Within PET-MAD-S 1.6 (machine-learned potential), a (010)-oriented surface of orthorhombic BaMgF4 (Cmc21, #36) (21.9 Å thin film) is found to have a γ_surf of 0.40 J m-2.

Measurements on V2O3 (R-3c) find an ordered moment of 1.2 μB (for V). corundum-type V2O3 was studied in DFT-LDA, where its mean density of states in a window of roughly ±0.4 eV centred on EF equals 0.863 states/eV per atom, its degree of spin polarisation around EF equals 42.06 % and its highest spin moment of any atom equals 1.046 μ_B.

Within SevenNet-0 (machine-learned potential), a (010)-oriented surface of monoclinic LaY2ScO6 (Cm, #8) (7.4 Å thin film) is found to have a γ_surf of 0.91 J m-2.

monoclinic NiRu3Co4Si3Ge (Pm, #6) was studied in DFT (r2SCAN), where its enthalpy of formation equals -0.26 eV per atom.

A nitrogen dopant on an oxygen site in orthorhombic Hf2O (Pnnm, #58) (site fraction 1/8) was studied in mTASK, where its mean density of states in a window of roughly ±0.4 eV centred on EF equals 0.285 states/eV per atom.

The neutral tungsten vacancy in hexagonal TiNbWN3 (P-6, #174) (36-site supercell, all Δμ = 0 relative to the elemental phases) was studied in SevenNet-0 (machine-learned potential), where its energy of formation equals 0.74 eV.

The neutral tantalum vacancy in orthorhombic TaNb2N3 (Imm2, #44) (24-site supercell, all Δμ = 0 relative to the elemental phases) was studied in TPSS (remark: doubtful: it includes the strain energy of another functional's geometry), where its energy of formation equals 4.12 eV.

Within r2SCAN+rVV10, monoclinic YMoN3 (P21/m, #11) is found to have a mean atomic volume of 15.2 Å^3/atom.

Within DFT (r2SCAN), monoclinic Sc6As4SeS (C2, #5) is found to have an enthalpy of formation of -1.78 eV per atom.

Within DFT (PBEsol), A15 Nb3Ga (Pm-3n, #223) is found to have a mean density of states in a window of roughly ±0.4 eV centred on EF of 1.243 states/eV per atom.

A (10-10)-oriented surface of rhombohedral AgCuF6 (R-3, #148) (6.1 Å thin film) was studied in r2SCAN+rVV10, where its total magnetic moment per atom equals 0.12 μB/atom.

A vanadium dopant on a niobium site in hexagonal YNbN2 (P63/mmc, #194) (site fraction 1/8) was studied in r2SCAN+SOC (remark: doubtful: the average over energy may be far from the value at the Fermi level itself, and can even change the other way), where its mean density of states in a window of roughly ±0.4 eV centred on EF equals 0.039 states/eV per atom.

hexagonal VNiP (P-62m, #189) was studied in AM05, where its mean density of states in a window of roughly ±0.4 eV centred on EF equals 0.935 states/eV per atom.

Within DFT (r2SCAN), the neutral arsenic vacancy in rhombohedral NaZr2AsTe2 (R-3m, #166) (periodic cell with 24 atoms) is found to have an average displacement of first-nearest-neighbor atoms away from the defect site of 0.018 Å and a largest displacement of a host atom of 0.076 Å.

A germanium dopant on a carbon site (next to 6 Zr) in trigonal Hf3Zr3C2N4 (P3m1, #156) (site fraction 1/6) was studied in DFT (r2SCAN), where its unit cell dimension a equals 3.286 Å, its lattice constant c equals 16.10 Å, its ⟨d⟩ from the doped site to its 6 NNs equals 2.511 Å and its relative variation of the volume per atom equals 3.103 %.

Within DFT (r2SCAN), monoclinic Ti5Pt (P2/m, #10) is found to have a bulk modulus K of 140 GPa.

In the lab, GaP0.75As0.25 (alloy, F-43m) shows a band gap of 2.12 eV (300 K, indirect, single-crystal epitaxial film, optical measurement). Within mBEEF, the neutral phosphorus vacancy (site 1 of 3) in orthorhombic ordered GaP0.75As0.25 (P2221, #17) (periodic cell with 32 atoms) is found to have a calculated largest energy gap near the Fermi level of 0.365 eV and a calculated energy separation between the highest filled and lowest empty states of 0.000 eV.

Within MGGAC, monoclinic Al3PAs2 (C2/m, #12) is found to have a mean density of states in a window of roughly ±0.4 eV centred on EF of 0.250 states/eV per atom.

orthorhombic NaRaAgAs2 (F222, #22) was studied in DFT (r2SCAN), where its calculated band gap equals 0.00 eV.

Within OFR2, a neutral Ti vacancy (site 1 of 3) in Ti5ZnAl4 (P4/mmm) (40-atom cell, from the pure elements) (remark: doubtful: it includes the strain energy of another functional's geometry) is found to have an energy of formation of 1.88 eV.

Within hybrid DFT (HSE06), a (110)-oriented surface of cubic TiCu2Al (Fm-3m, #225) (4.2 Å thin film) is found to have a mean density of states in a window of roughly ±0.2 eV centred on EF of 0.649 states/eV per atom.

Within DFT (r2SCAN), the neutral titanium vacancy (next to 4 Ge, 6 Si and 4 Ta) in monoclinic Ti2Ta2Ge3Si5 (C2, #5) (periodic cell with 24 atoms) is found to have a mean density of states in a window of roughly ±0.4 eV centred on EF of 0.288 states/eV per atom.

Within DFT (PBEsol), rhombohedral K4ZnSb2 (R-3m, #166) is found to have a mean atomic volume of 41.6 Å^3/atom.

monoclinic La3YRu4Pb4Si4 (Cm, #8) was studied in hybrid DFT (HSE06), where its enthalpy of formation equals -0.78 eV per atom.